Calculated properties

1. α-cristobalite SiO2(101) with 2.4 -OSi(CH3)3 nm⁻² and 2.4 OH nm⁻², etch step (*O)Si(CH3)3 + H2O(g) → (*O)Si(CH3)2(OH) + CH4(g) (H2O replacing CH3), A = 1.63 nm² per surface cell: transition-state theory on HSE06-D3(BJ)//r²SCAN+rVV10 (remark: r2SCAN+rVV10 missed its lab check on barriers) lg(r/s⁻¹) per free surface site at 250 °C, starting from the gas at a pressure of 1 Torr -13.9, lg(r/s⁻¹) per free surface site at 600 °C, starting from the gas at a pressure of 1 Torr -7.5, log10 k (k in s⁻¹) at 25 °C, starting from the adsorbed state -26.0, log10 k (k in s⁻¹) at 250 °C, starting from the adsorbed state -9.5, log10 k (k in s⁻¹) at 600 °C, starting from the adsorbed state -0.7
2. otherwise hydrogen-terminated 4H-SiC(0001) surface with steps one bilayer high, reaction SiCl4(g) → SiCl3* + Cl* (dissociative adsorption; SiCl3 goes to the C atom and Cl to the Si atom) at an atom of a step's edge and the lower terrace's nearest (bare C and bare Si), lateral cell area of 2.62 nm²: transition-state theory on rev-vdW-DF2//r²SCAN+rVV10 (remark: r2SCAN+rVV10 missed its lab check on barriers) log rate (base 10, s⁻¹ per free site) with the gas at 1 Torr as the initial state, at 1100 °C 2.3, log rate (base 10, s⁻¹ per free site) with the gas at 1 Torr as the initial state, at 1350 °C 2.2, log rate (base 10, s⁻¹ per free site) with the gas at 1 Torr as the initial state, at 1600 °C 2.2
3. H-terminated Si(001)-(2×1), reaction Si3H8(g) + H* → Si2H5* + SiH4(g) (exchange with a surface group; the molecule's Si atom gives one of its own H atoms to the leaving group, and takes the surface's) at a surface Ge atom next to Ge, lateral cell area of 2.36 nm²: transition-state theory on rev-vdW-DF2//r²SCAN+rVV10 (remark: not checked against measurements) log rate (base 10, s⁻¹ per free site) with the gas at 1 Torr as the initial state, at 400 °C -8.7, log rate (base 10, s⁻¹ per free site) with the gas at 1 Torr as the initial state, at 600 °C -6.4, log rate (base 10, s⁻¹ per free site) with the gas at 1 Torr as the initial state, at 800 °C -4.9, log rate (base 10, s⁻¹ per free site) with the gas at 1 Torr as the initial state, at 1000 °C -3.9, log10 k (s⁻¹) for barrier crossing from the adsorbed state, 400 °C 0.3, log10 k (s⁻¹) for barrier crossing from the adsorbed state, 600 °C 3.2
4. H-terminated Ge(001)-(2×1) except at the reaction site, reaction Si2H6(g) → SiH3* + SiH3* (dissociative adsorption) at the two atoms of one dimer (bare Ge and bare Ge), lateral cell area of 2.56 nm²: transition-state theory on rev-vdW-DF2//r²SCAN+rVV10 (remark: r2SCAN+rVV10 missed its lab check on barriers) log rate (base 10, s⁻¹ per free site) with the gas at 1 Torr as the initial state, at 300 °C 0.9, log rate (base 10, s⁻¹ per free site) with the gas at 1 Torr as the initial state, at 400 °C 1.0, log rate (base 10, s⁻¹ per free site) with the gas at 1 Torr as the initial state, at 500 °C 1.1, log10 k (s⁻¹) for barrier crossing from the adsorbed state, 300 °C 8.3, log10 k (s⁻¹) for barrier crossing from the adsorbed state, 400 °C 8.8, log10 k (s⁻¹) for barrier crossing from the adsorbed state, 500 °C 9.2
5. 2×1-reconstructed Si(001) with rebonded SB steps, otherwise H-terminated, reaction AsH3(g) → AsH2* + H* (dissociative adsorption) at the two atoms of the upper terrace's last dimer (bare Si and bare Si), lateral cell area of 4.73 nm²: transition-state theory on r²SCAN+rVV10 (remark: this method missed its lab check on barriers) log rate (base 10, s⁻¹ per free site) with the gas at 1 Torr as the initial state, at 400 °C 3.4, log rate (base 10, s⁻¹ per free site) with the gas at 1 Torr as the initial state, at 600 °C 3.3, log rate (base 10, s⁻¹ per free site) with the gas at 1 Torr as the initial state, at 800 °C 3.2, log rate (base 10, s⁻¹ per free site) with the gas at 1 Torr as the initial state, at 1000 °C 3.2, log10 k (s⁻¹) for barrier crossing from the adsorbed state, 400 °C 9.8, log10 k (s⁻¹) for barrier crossing from the adsorbed state, 600 °C 10.4
6. β-Si3N4(0001) with 6.0 NH2 and 6.0 NH per nm², etch step (*N)2(*NH)Si(NH2) + H2O(g) → (*N)(*NH)Si(NH2)(OH) + *NH (H2O breaking the Si-N back bond (to *N)), 1.50 nm² cell: transition-state theory on ωB97M-V//r²SCAN+rVV10 with a CCSD(T) cluster correction (remark: r2SCAN+rVV10 missed its lab check on barriers; the saddle may be that of another motion) lg(r/s⁻¹) per free surface site at 25 °C, starting from the gas at a pressure of 1 Torr -33.4, lg(r/s⁻¹) per free surface site at 250 °C, starting from the gas at a pressure of 1 Torr -18.6, lg(r/s⁻¹) per free surface site at 600 °C, starting from the gas at a pressure of 1 Torr -10.6, log10 k (k in s⁻¹) at 25 °C, starting from the adsorbed state -29.2, log10 k (k in s⁻¹) at 250 °C, starting from the adsorbed state -11.8, log10 k (k in s⁻¹) at 600 °C, starting from the adsorbed state -2.6
7. bare germanium (001) wafer surface, 2×1 reconstructed, reaction SiH4(g) → SiH3* + H* (dissociative adsorption; SiH3 goes to the P atom and H to the Ge atom) at the two atoms of one dimer (bare Ge and bare P), lateral cell area of 2.56 nm²: transition-state theory on r²SCAN+rVV10 (remark: this method missed its lab check on barriers) log rate (base 10, s⁻¹ per free site) with the gas at 1 Torr as the initial state, at 300 °C 1.3, log rate (base 10, s⁻¹ per free site) with the gas at 1 Torr as the initial state, at 400 °C 1.5, log rate (base 10, s⁻¹ per free site) with the gas at 1 Torr as the initial state, at 500 °C 1.7, log10 k (s⁻¹) for barrier crossing from the adsorbed state, 300 °C 7.6, log10 k (s⁻¹) for barrier crossing from the adsorbed state, 400 °C 8.2, log10 k (s⁻¹) for barrier crossing from the adsorbed state, 500 °C 8.7
8. otherwise H-covered Ge(001)-2×1, reaction Ge2H6(g) → GeH3* + GeH3* (dissociative adsorption; GeH3 goes to the Sn atom and GeH3 to the Ge atom) at the two atoms of one dimer (bare Ge and bare Sn), 2.56 nm² cell: transition-state theory on RPBE//r²SCAN+rVV10 (remark: r2SCAN+rVV10 missed its lab check on barriers; a lower path may exist) log rate (base 10, s⁻¹ per free site) with the gas at 1 Torr as the initial state, at 300 °C -9.2, log rate (base 10, s⁻¹ per free site) with the gas at 1 Torr as the initial state, at 400 °C -7.6, log rate (base 10, s⁻¹ per free site) with the gas at 1 Torr as the initial state, at 500 °C -6.3
9. pristine (101) facet of anatase TiO2, etch step NF3(g) → F (on 1 Ti) + F (on 2 Ti) + NF (on 1 O), which frees NOF (NF3 breaking its N-F bond), A = 1.16 nm² per surface cell: transition-state theory on RPBE//r²SCAN+rVV10 (remark: not checked against measurements) lg(r/s⁻¹) per free surface site at 25 °C, starting from the gas at a pressure of 1 Torr -14.9, lg(r/s⁻¹) per free surface site at 250 °C, starting from the gas at a pressure of 1 Torr -7.8, lg(r/s⁻¹) per free surface site at 600 °C, starting from the gas at a pressure of 1 Torr -3.8
10. NH2/H-terminated AlN(10-10) (one NH2 per surface Al, one H per surface N), reaction N-AlMeCl* + NH2 → N-AlCl(CH2)* + NH3 (hydrogen abstraction by a radical; following N-H* + AlMe2Cl → N-AlMeCl* + CH4; the grafted Al is bonded to one N and one NH2 of the surface), lateral cell size 0.93 nm²: transition-state theory on r²SCAN+rVV10 (remark: not checked against measurements) lg(r/s⁻¹) per vacant site for reaction from the gas phase at 100 °C and 1 Torr 4.1, lg(r/s⁻¹) per vacant site for reaction from the gas phase at 200 °C and 1 Torr 3.8, lg(r/s⁻¹) per vacant site for reaction from the gas phase at 300 °C and 1 Torr 3.7, lg(r/s⁻¹) per vacant site for reaction from the gas phase at 400 °C and 1 Torr 3.6, log10 k for the surface reaction of the adsorbed reactant (k in s⁻¹, 100 °C) 10.2, log10 k for the surface reaction of the adsorbed reactant (k in s⁻¹, 200 °C) 10.3